Simulation summary

r2SCAN+rVV10 with HSE06 band edges predicts that a Mo<sub>0.5</sub>W<sub>0.5</sub>S<sub>2</sub>/WSeTe heterobilayer (remark: this method failed a lab check: barrier for holes) has a hole barrier from the lower sheet into the upper of 1.34 eV.

r2SCAN+rVV10 gives a NiGe (001) [Pnma]/CaWO<sub>4</sub> (001) [I4<sub>1</sub>/a] stack (remark: this method failed a lab check: work of separation) a work of separation of 0.475 J/m².

r2SCAN+rVV10 gives an YScO<sub>3</sub> (100) [Pnma]/Na<sub>2</sub>PtO<sub>2</sub> (001) [Immm] stack a work of separation of 0.950 J/m², a shortest distance across of 2.19 Å and an interface dipole of 1.78 eV.

r2SCAN predicts that Ru on amorphous HfO2 (remark: a learned potential made the glass) has a work function of the parted electrode of 4.50 eV and a unrelaxed work of separation of 2.03 J/m².

r2SCAN+rVV10 gives P4mm BaTiO3(110) on R32 Ga7Te10(01-12) a work of separation of 0.811 J/m², a shortest distance across of 1.86 Å and an interface dipole of -1.36 eV.

r2SCAN+rVV10 with HSE06 band edges predicts that TiO<sub>2</sub> (101) [I4<sub>1</sub>/amd] covered by VB<sub>2</sub> (10-11) [P6/mmm] (remark: this method failed a lab check: a barrier's change between two metals on one substrate) has an electron barrier of 0.165 eV and a hole barrier of 3.43 eV.

r2SCAN+rVV10 predicts that Pnma ThS2(011) on F-43m AlAs(110) has a work of separation of 1.06 J/m², a shortest distance across of 2.32 Å and an interface dipole of -0.544 eV.

r2SCAN+rVV10 with HSE06 band edges predicts that RbHoSe<sub>2</sub> (0001) [R-3m] on top of SrF<sub>2</sub> (111) [Fm-3m] (remark: 4f levels left out) has a valence offset (film less substrate) of 7.27 eV and a conduction offset (film less substrate) of 0.760 eV.